Cl_O–H_i in m-zirconium(IV) oxide (charge -1, spin 1/2, on the O site with 3 Zr at a mean 2.09 Å, about C1 symmetry, nucleus: Zr with 6 O at 2.04 to 2.38 Å, 1 H at 2.11 Å and 1 Cl at 2.73 Å, 3.56 Å from the atom with the most spin) was studied in hybrid DFT (HSE06) (remark: hardly checked against measurements for such a metal; the orbital term is left out, and may be large; the isotropic part lacks core polarization), where its axial ⁹¹Zr hyperfine coupling b (A∥ = a + 2b) equals 0.61 MHz.